DFT results

- orthorhombic ordered Hf$_{0.5}$Ti$_{0.5}$Si [Pmn2$_1$], Zr$_{\mathrm{Ti}}$, dopant: Zr, 25%: MS2 mean density of states in a window of roughly ±0.4 eV centred on E$_F$ 0.305 states/eV per atom
- indium monobismuthide (InBi), (100)-oriented film, around 7 angstroms thick, outermost bismuth swapped out for arsenic: PBE E$_{vac}$ − E$_F$ 4.4 eV
- CdCl2-type manganese dichloride, atomically thin sheet, 3-layer slab: LDA (remark: not the ground state) net magnetization 1.7 μB per atom
- monoclinic ordered In$_{0.75}$Ga$_{0.25}$Te$_{0.5}$Se$_{0.5}$ [C2], (100) slab, film thickness 8.1 Å: PET-MAD-S 1.6 (machine-learned potential) (remark: doubtful: the cells may differ in a second way, such as a distortion that only some of them made, so their differences needn't come from the stated change) surface energy σ 0.1 J/m²